[r²SCAN] GaZn5Ir2 (space group Immm): free-carrier plasma frequency = 4.97 eV, r.m.s. Fermi speed = 7.44 ×10⁵ m/s, ρλ = 15.7 ×10⁻¹⁶ Ω m², lowest free-carrier plasma energy = 3.37 eV, largest principal value of ω_p = 6.75 eV, resistivity–mean free path product along the best axis = 9.08 ×10⁻¹⁶ Ω m²
[r²SCAN] LaMgNiCd (space group Cmc21): free-carrier plasma frequency = 3.35 eV, r.m.s. Fermi speed = 4.17 ×10⁵ m/s, ρλ = 19.5 ×10⁻¹⁶ Ω m², lowest free-carrier plasma energy = 2.55 eV, largest principal value of ω_p = 4.16 eV, resistivity–mean free path product along the best axis = 13.0 ×10⁻¹⁶ Ω m²
[r²SCAN] AlZnYCa (space group F-43m): free-carrier plasma frequency = 3.98 eV, r.m.s. Fermi speed = 5.95 ×10⁵ m/s, ρλ = 19.7 ×10⁻¹⁶ Ω m²
[r²SCAN] GaInAu6Ba2 (space group C2/m): free-carrier plasma frequency = 3.38 eV, r.m.s. Fermi speed = 5.68 ×10⁵ m/s, ρλ = 25.9 ×10⁻¹⁶ Ω m², lowest free-carrier plasma energy = 2.80 eV, largest principal value of ω_p = 3.66 eV, resistivity–mean free path product along the best axis = 22.7 ×10⁻¹⁶ Ω m²
[r²SCAN] Au2Mg9Sr (space group I4_1/amd): free-carrier plasma frequency = 3.45 eV, r.m.s. Fermi speed = 4.76 ×10⁵ m/s, ρλ = 21.7 ×10⁻¹⁶ Ω m², lowest free-carrier plasma energy = 2.50 eV, largest principal value of ω_p = 3.83 eV, resistivity–mean free path product along the best axis = 18.2 ×10⁻¹⁶ Ω m²
[r²SCAN] Ti2PdSi2 (space group C2/m): free-carrier plasma frequency = 2.37 eV, r.m.s. Fermi speed = 2.42 ×10⁵ m/s, ρλ = 23.1 ×10⁻¹⁶ Ω m², lowest free-carrier plasma energy = 2.10 eV, largest principal value of ω_p = 2.51 eV, resistivity–mean free path product along the best axis = 21.1 ×10⁻¹⁶ Ω m²
[r²SCAN+U] UNiBi2O8 (space group Cmmm): free-carrier plasma frequency = 1.15 eV, r.m.s. Fermi speed = 2.10 ×10⁵ m/s, ρλ = 91.6 ×10⁻¹⁶ Ω m², lowest free-carrier plasma energy = 0.69 eV, largest principal value of ω_p = 1.61 eV, resistivity–mean free path product along the best axis = 62.2 ×10⁻¹⁶ Ω m²
[r²SCAN+U+rVV10] Cr3NaCs4Br12 (space group Im-3m): free-carrier plasma frequency = 1.18 eV, r.m.s. Fermi speed = 4.44 ×10⁵ m/s, ρλ = 164 ×10⁻¹⁶ Ω m², transport spin polarization P_t = 100 %
[r²SCAN] Sc2La2Ge2C (space group I4/mmm): free-carrier plasma frequency = 1.20 eV, r.m.s. Fermi speed = 4.10 ×10⁵ m/s, ρλ = 150 ×10⁻¹⁶ Ω m², lowest free-carrier plasma energy = 1.10 eV, largest principal value of ω_p = 1.25 eV, resistivity–mean free path product along the best axis = 143 ×10⁻¹⁶ Ω m²
[r²SCAN] ZnAgLa (space group C2/m): free-carrier plasma frequency = 3.63 eV, r.m.s. Fermi speed = 4.09 ×10⁵ m/s, ρλ = 17.6 ×10⁻¹⁶ Ω m², lowest free-carrier plasma energy = 3.04 eV, largest principal value of ω_p = 3.99 eV, resistivity–mean free path product along the best axis = 16.2 ×10⁻¹⁶ Ω m²
[r²SCAN] VFeRbSe3 (space group P2_1/m): free-carrier plasma frequency = 1.06 eV, r.m.s. Fermi speed = 2.06 ×10⁵ m/s, ρλ = 103 ×10⁻¹⁶ Ω m², lowest free-carrier plasma energy = 0.15 eV, largest principal value of ω_p = 1.77 eV, resistivity–mean free path product along the best axis = 37.8 ×10⁻¹⁶ Ω m²
[r²SCAN] Am8Sb3O8 (space group C2/m): free-carrier plasma frequency = 2.15 eV, r.m.s. Fermi speed = 2.12 ×10⁵ m/s, ρλ = 44.6 ×10⁻¹⁶ Ω m², lowest free-carrier plasma energy = 0.60 eV, largest principal value of ω_p = 3.62 eV, resistivity–mean free path product along the best axis = 21.0 ×10⁻¹⁶ Ω m²